DFT results

Q: What does DFT-PBEsol give for NbMo7 (Im-3m, No. 229)?
A: The Poisson's ratio (Hill average) is 0.296, the longitudinal speed of sound in a polycrystal is 6.547 km/s, the transverse speed of sound in a polycrystal is 3.525 km/s and the elastic Debye temperature is 469.2 K.